Compound & Method & Remark & top of the proposed energy profile, referenced to the individually adsorbed reactants [eV] \\
\hline
the reaction H2O* + O* → 2 OH* on Mo(321) & optB88-vdW//rev-vdW-DF2 & the same calculation in rev-vdW-DF2 missed its lab check; no saddle, as the path falls straight to the products; the top lies below the separated reactants or products & -0.05 \\